Simulation summary

Task: estimate the r2SCAN + spin-orbit coupling + Boltzmann transport with a constant mean free path result for Ag3Sb (Pmmn) (relaxed using the r2SCAN functional, a the shortest axis and b the longest) (remark: the same calculation in r2SCAN missed its lab check).
Answer: single-band carrier concentration at 295 K from the absolute value of the mean R_H 0.542 ×10²² cm⁻³ and Hall mobility μ_H at 295 K per nanometer of mean free path 3.61 cm² V⁻¹ s⁻¹

Task: estimate the LAK + Boltzmann transport with a constant mean free path result for dhcp lanthanum (DFT-r2SCAN optimised crystal structure) (remark: the same calculation in r2SCAN missed its lab check; the structure isn't fully relaxed; the lattice has imaginary phonons at 295 K in one or more functionals).
Answer: single-band carrier concentration at 295 K from the absolute value of the mean R_H 2.39 ×10²² cm⁻³ and Hall mobility μ_H at 295 K per nanometer of mean free path 2.03 cm² V⁻¹ s⁻¹

Task: estimate the LAK + Boltzmann transport with a constant mean free path result for Zr2Ga3 (Fdd2) (r2SCAN-relaxed structure, c < a < b) (remark: the same calculation in r2SCAN missed its lab check).
Answer: single-band carrier concentration at 295 K from the absolute value of the mean R_H 1.37 ×10²² cm⁻³ and Hall mobility μ_H at 295 K per nanometer of mean free path 2.35 cm² V⁻¹ s⁻¹

Q: What does r2SCAN + Boltzmann transport with a constant mean free path give for RbAu3Ga2 (Pnma) (structure optimized with r2SCAN, axes chosen so that a > c > b) (remark: this method missed its lab check; the bands' parts of the mean Hall coefficient nearly cancel, so unequal scattering could change even its sign; so anisotropic that a polycrystal's value can lie far from the mean)?
A: The single-band carrier concentration at 295 K from the absolute value of the mean R_H is 1.34 ×10²² cm⁻³ and the Hall mobility μ_H at 295 K per nanometer of mean free path is 1.51 cm² V⁻¹ s⁻¹.